Computed values

DFT-LDA run on YSi2NbO8 (I-4m2, No. 119) finished: heat of formation = -3.29 eV per atom
HISS run on Pd7V (I4/mmm, No. 139) finished: C33 = 236.3 GPa, C44 = 87.13 GPa, Poisson's ratio from the Hill-averaged bulk and shear moduli = 0.345, longitudinal sound speed in the polycrystalline material = 4.878 km s⁻¹, shear sound speed (polycrystalline) = 2.370 km s⁻¹, θ_D from the mean sound velocity = 324.9 K
BEEF-vdW run on Al6P5As (C222) finished: orientationally averaged effective hole mass (harmonic average) = 0.345 m_0
GGA-PBEsol run on BiSr2H2 (I4/mmm, No. 139), constrained to the Sr2BiF2 lattice finished: DOS near E_F (about ±0.2 eV) = 0.156 states/eV per atom
r²SCAN run on CaCu (Pm-3m) finished: volume per atom = 22.0 Å³/atom
HSE12s run on B3AlAsSb3 (P3m1) finished: theoretical energy band gap = 0.00 eV
SCAN+rVV10 run on Ba3In4O9 (R-3) finished: CBM effective mass = 0.27 m_0
GGA-PBEsol run on Al4GaAs5 (I-4m2, No. 119) (remark: doubtful) finished: CBM effective mass = 0.32 m_0
GGA-PBEsol run on InLi2 (Cmcm, No. 63) finished: volume per atom = 18.0 Å³/atom
GGA-PBEsol run on Ag2GeS3 (Cc, No. 9), (010)-plane biaxial strain: +1% finished: strain energy = 1.123 meV atom⁻¹, mean biaxial stress (tension positive) = 0.837 GPa
SCAN+rVV10 run on CsKAuAs (Ama2) finished: heat of formation = -0.63 eV per atom
GGA-PBEsol run on In4N2AsSb (Pmm2, No. 25) finished: heat of formation = 0.19 eV per atom
GGA-PBEsol run on Cd2Be2SeTe3 (Fmm2, No. 42) finished: shear sound speed (polycrystalline) = 2.037 km s⁻¹, θ_D from the mean sound velocity = 228.3 K
r2SCAN+D4 run on ZnSrSi (P6_3/mmc, No. 194) finished: heat of formation = -0.51 eV per atom
GGA-PBEsol run on ZnMg2N2 (I4/mmm, No. 139), under uniaxial strain of +1% in the [100] direction finished: volume per atom = 11.9 Å³/atom
PET-OMat-S (machine-learned potential) run on SrGeS2 (R-3m) finished: VRH shear modulus G = 33.76 GPa, polycrystalline Young's modulus (Hill) = 84.02 GPa, C11 = 93.75 GPa, C12 = 27.90 GPa, C13 = 39.60 GPa, C33 = 91.89 GPa